Simulation summary

4H-SiC (P63mc) with V on 2.78% of the C sites (1.3×10²¹ cm⁻³), periodic array of neutral dopants, site beside 4 Si (hexagonal), at the undoped r2SCAN lattice, site symmetry m, no spin-orbit coupling by HSE06 on r2SCAN geometries (remark: not checked against measurements; another form is close in energy, and other methods may prefer it) => average energy above E_V of the second-lowest minority-spin V d-derived level in the CB 5.13 eV, bottom of the second-lowest minority-channel V d state in the conduction band, referenced to the valence band top 4.93 eV, upper edge of the second-lowest minority-spin V d level in the conduction band relative to the VBM 5.47 eV, occupancy of the second-lowest spin-minority V d band inside the conduction band 0.0 %, V character of the second-lowest minority-spin V-d level in the CB 45 %